Calculations on an interstitial Zn atom (Zn_{i}) in cubic BN (space group F-43m, no. 216) with DD-RSH-CAM (remark: the guest may have taken a host atom's site) yield a Zn–N nearest-neighbour bond length for charge 0 of 1.78 Å, a Zn–N nearest-neighbour bond length for charge -1 of 1.82 Å and a Zn–N nearest-neighbour bond length for charge -2 of 1.82 Å.